{"compound": "Ni3Al", "space_group": "I4/mmm", "method": "DFT-PBEsol", "electron-phonon resistivity at 300 K [μΩ cm]": 13.6, "experimental value": "Ni3Al (Pm-3m): resistivity = 32.59 μΩ cm (300 K)"}